ωB97M-V/SMD//B3LYP-D4 run on H3O⁺-assisted Si–O bond scission by HF in the hafnium silicate cluster SiF3-OHf(OH)3 in water, 3 further explicit waters, etchant at 1 mol/L, its parts already together, associative path (remark: this method missed its lab check; includes the metal's uptake of water; the metal may hold too few waters; forms with a further bridge, which can be much lower, were left out) finished: electronic energy of the third intermediate relative to the separated reactants (adduct) = -182.1 kJ/mol, electronic energy of the fourth transition state relative to the separated reactants (Si-O breaks and H transfer) = -148.4 kJ/mol, electronic energy of the product complex relative to the separated reactants = -169.6 kJ/mol
ωB97M-V/SMD//B3LYP-D4 run on Si–Si bond scission by OH⁻ in water for the silicon model cluster Si(OH)3–SiF3, 3 further explicit waters, etchant at 1 mol/L, associative path (remark: this method missed its lab check) finished: electronic energy of the third intermediate relative to the separated reactants (with the bond broken and a new group on the center) = -90.3 kJ/mol, electronic energy of the fourth transition state relative to the separated reactants (Si-O forms and 2 H transfers) = -68.6 kJ/mol, electronic energy of the product complex relative to the separated reactants = -195.5 kJ/mol
ωB97M-V/SMD//B3LYP-D4 run on HF2⁻ attack on a Zr(OH)3-OZr(OH)3 cluster representing ZrO2 with Zr–O bond rupture in aqueous medium, 2 further explicit waters, etchant at 1 mol/L, a path on which the metal first binds the new group (remark: this method missed its lab check; includes the metal's uptake of water; the metal may hold too few waters; forms with a further bridge, which can be much lower, were left out) finished: electronic energy of the third intermediate relative to the separated reactants (with the bond whole and a new group other than water on the metal) = -221.7 kJ/mol, electronic energy of the fourth transition state relative to the separated reactants (Zr-O breaks) = -165.5 kJ/mol, electronic energy of the product complex relative to the separated reactants = -175.1 kJ/mol
ωB97M-V/SMD//B3LYP-D4 run on the aqueous cleavage of the Si-N bond of Si(NH2)3-NH2 (a cluster model of silicon nitride) by F⁻, 3 further explicit waters, etchant at 1 mol/L, associative path (remark: this method missed its lab check) finished: electronic energy of the third intermediate relative to the separated reactants (adduct) = -35.5 kJ/mol
ωB97M-V/SMD//B3LYP-D4 run on aqueous H3O⁺-assisted hydrolysis of the B-N bond of the B(NH2)2-NHB(NH2)2 cluster, a model of boron nitride, 3 further explicit waters, etchant at 1 mol/L, associative path (remark: this method missed its lab check) finished: electronic energy of the third intermediate relative to the separated reactants (adduct) = -149.8 kJ/mol, electronic energy of the fourth transition state relative to the separated reactants (H transfer) = -99.5 kJ/mol, electronic energy of the fourth intermediate relative to the separated reactants (adduct) = -105.8 kJ/mol, electronic energy of the fifth transition state relative to the separated reactants (H transfer) = -104.6 kJ/mol, electronic energy of the fifth intermediate relative to the separated reactants (adduct) = -129.3 kJ/mol, electronic energy of the sixth transition state relative to the separated reactants (B-N breaks) = -92.1 kJ/mol
ωB97M-V/SMD//B3LYP-D4 run on the aqueous cleavage of the Sn-O bond of SnF3-OSi(OH)3 (a cluster model of a silicate of Sn) by HF2⁻, 3 further explicit waters, etchant at 1 mol/L, a path on which the metal first binds the new group (remark: this method missed its lab check; includes the metal's uptake of water; the metal may hold too few waters; forms with a further bridge, which can be much lower, were left out) finished: electronic energy of the third intermediate relative to the separated reactants (with the bond whole and a new group other than water on the metal) = -245.5 kJ/mol, electronic energy of the fourth transition state relative to the separated reactants (Sn-O breaks) = -192.8 kJ/mol, electronic energy of the product complex relative to the separated reactants = -252.5 kJ/mol
ωB97M-V/SMD//B3LYP-D4 run on Si-O hydrolysis of SiF3-OZr(OH)3(aq) by H2O (Zr silicate cluster), 3 further explicit waters, in pure water, associative path (remark: this method missed its lab check; includes the metal's uptake of water; the metal may hold too few waters; forms with a further bridge, which can be much lower, were left out) finished: electronic energy of the third intermediate relative to the separated reactants (adduct) = -98.8 kJ/mol, electronic energy of the fourth transition state relative to the separated reactants (H transfer) = -87.6 kJ/mol, electronic energy of the fourth intermediate relative to the separated reactants (adduct) = -89.0 kJ/mol, electronic energy of the fifth transition state relative to the separated reactants (Si-O breaks) = -72.1 kJ/mol, electronic energy of the product complex relative to the separated reactants = -114.0 kJ/mol